Computed values

According to WC, a (110) slab of L21 ScNi2Ga (10.5 Å thick layer) has a calculated energy band gap of 0.0 eV.
At the r2SCAN level, the neutral V_In defect (6-fold site) in MgIn5Se8 in I-4m2 (periodic cell with 28 atoms) shows an average outward displacement of the defect's nearest neighbors of -0.043 angstrom and a displacement d_max of the most displaced host atom of 0.247 angstrom.
At the rVV10 level, InSb3S6 in Cmc21 shows a frequency of the lowest Γ-point optical mode (negative values denote imaginary frequencies) of 20.74 1/cm.
At the r2SCAN level, MnFe2F8 in I-42m (remark: not the ground state) shows a highest spin magnetic moment among all atomic sites of 4.440 μB.
At the HISS level, Sr2Pt4Ga3Sn in P-4m2 shows an electronic density of states near the Fermi level (within about 0.4 eV) of 0.363 states/eV per atom.
At the PBEsol level, the (100) surface of Ni6SbTe2 in I4mm (5.6 Å film) (remark: doubtful: the cells may differ in a second way, such as a distortion that only some of them made, so their differences needn't come from the stated change) shows a vacuum work function of 4.6 eV.
Measurements on bulk ZnSe0.5Te0.5 (alloy, F-43m) find a band gap of 2.12 eV. At the SG4 level, the (010) surface of Zn2SeTe in Cm (8.3 Å film) shows a calculated energy band gap of 1.8 eV.
At the LDA level, the (11-20) surface of SrIrGaO6 in P312 (7.7 Å film) (remark: doubtful: it includes the strain energy of another functional's geometry) shows a surface energy per unit area of 1.0 J m-2.
According to r2SCAN, Cu2HfSeS2 in P21/m has an atomic volume of 20 Å³ per atom.
At the HSE06 level, a neutral Hf vacancy (site 2 of 2) in BaSr2Hf3O9 in P4/mmm (30-atom cell) shows a calculated max. energy gap near EF of 3.430 eV and a net μ_spin per cell of 4 μB.
According to vdW-DF-cx, Pd20Te7 in R-3 has an electronic density of states near the Fermi level (within about 0.4 eV) of 0.456 states/eV per atom.
At the MACE-MPA-0 (machine-learned potential) level, Ti3Fe4Ga in P4/mmm shows a Voigt–Reuss–Hill shear modulus of 101.4 GPa, a VRH Young's modulus of 253.6 GPa, an elastic stiffness constant C11 of 293.1 GPa, an elastic stiffness constant C12 of 106.0 GPa, an elastic stiffness constant C13 of 96.14 GPa and an elastic stiffness constant C33 of 342.3 GPa.
At the PBEsol level, a (110) slab of MgAgSn in F-43m (13.7 Å thick layer) shows a vacuum work function of 4.3 eV.
At the HISS level, a (010) slab of SrZn2F6 in C2/m (8.0 Å thick layer) shows an electron affinity of 2.0 eV.
At the r2SCAN level, the neutral Ga_C defect in Ti2GaC in R-3m (28-atom supercell, referenced to the pure elements) shows a defect formation energy of 4.9 eV.
At the PET-OMat-S (machine-learned potential) level, Cu4C4N4Se3S in R3m shows an atomic volume of 19 Å³ per atom.